Calculated properties

Crystal & System & Functional & Remark & Co-adsorption energy of both molecules before reaction (negative if bound) [eV] & Reaction energy (from the separated reactants to the separated products) [eV] & Reaction energy (from the separated reactants to the separated products, at the best site found) [eV] & Reaction energy (from the separated reactants to the adsorbed products, before desorption) [eV] & Desorption energy of both gaseous products [eV] \\
\hline
hydroxylated α-cristobalite SiO$_{2}$(101) with 4.9 single silanols per nm² & reaction O-SiH2I* + H2O + H2O → O-SiH2(OH)* + HI + H2O (co-reactant's ligand exchange; following O-H* + SiH2I2 → O-SiH2I* + HI; the grafted Si is bonded to one O of the surface), 1.63 nm² cell & r2SCAN+rVV10 & not checked against measurements & -1.32 & -0.05 & -0.46 & -1.14 & 1.09 \\